crystal	space group	method	refractive index at 589 nm at 54° to the c axis	real part of the refractive index at 589 nm with the electric field 44° off the a axis	principal refractive index at 589 nm (40° from b)
Ga2VMoO6	C2/c	r²SCAN+U shifted to the HSE06 gap	2.04	2.12	2.22